DFT results

crystal  space group  case  method  result
Sc3Te  Cmcm  -  DFT-PBEsol  computed electronic band gap 0.00 eV
Sn2Ge9Si  P3m1  -  DFT-r2SCAN  ΔH_f 0.06 eV/atom
Al2B4As3PSb2  Cm  -  PET-OMat-S (machine-learned potential)  K_0 90 GPa
Ag2CdGeS2Se2  Fmm2  -  DFT-PBEsol  ΔH_f -0.29 eV/atom
SnIn4S3  I4/mmm  -  N12  ΔH_f -0.18 eV/atom
BaZn2AgGe  I4mm  -  BLYP  near-Fermi-level density of states (DOS, window half-width ≈ 0.2 eV) 0.399 states/eV per atom
AgLiO  Cmmm  -  DFT-r2SCAN  near-Fermi-level density of states (DOS, window half-width ≈ 0.4 eV) 0.090 states/eV per atom; ω_max(Γ) of the simulation cell 636.1 cm⁻¹
Pt2CdAl  P4/mmm  on the lattice of Pt2CdZn  DFT-PBEsol  bulk resistivity × MFP, basal plane 14.72 10⁻¹⁶ Ω m²; c-axis resistivity scaling figure of merit (ρ_0λ) 9.907 10⁻¹⁶ Ω m²